Calculated properties

wurtzite zinc sulphide (P63mc), temperature: 900, doping: 20; a constant relaxation time in r2SCAN; Seebeck coefficient with 10²⁰ electrons per cm³ at 900 K from the bands alone: -88 μV/K; Seebeck coefficient with 10²⁰ holes per cm³ at 900 K from the bands alone: 340 μV/K